Simulation summary

Task: estimate the PET-OMat-S (machine-learned potential) result for Rh₉TiTa₂ [#164].
Answer: second-order elastic constant C44 126.2 GPa, Poisson's ratio (Voigt–Reuss–Hill average) 0.251, longitudinal sound velocity v_l (polycrystalline) 5.825 km s⁻¹, v_t (polycrystal) 3.358 km s⁻¹ and Debye temperature Θ_D from the average sound velocity 454.3 K